Simulation summary

Formula	Symmetry	Functional	Result
TaIr5Al4	P4/mmm	r²SCAN	absorptive part of the interband relative permittivity at 3 eV 14; absorptive part of the interband relative permittivity at 5 eV 11
Cs3Ca4F12 (cesium calcium fluoride)	No. 229	r²SCAN	absorptive part of the interband relative permittivity at 3 eV 0.00; absorptive part of the interband relative permittivity at 5 eV 0.00
Sc-Ru-In compound Sc5RuIn2	No. 55	r²SCAN	absorptive part of the interband relative permittivity at 0.5 eV 57; absorptive part of the interband relative permittivity at 0.75 eV 46; absorptive part of the interband relative permittivity at 1 eV 36; absorptive part of the interband relative permittivity at 1.25 eV 31; absorptive part of the interband relative permittivity at 1.5 eV 27; absorptive part of the interband relative permittivity at 2 eV 16
Ca-Au-Sn compound Ca4AuSn3	No. 123	r²SCAN	absorptive part of the interband relative permittivity at 3 eV 8.3; absorptive part of the interband relative permittivity at 5 eV 6.1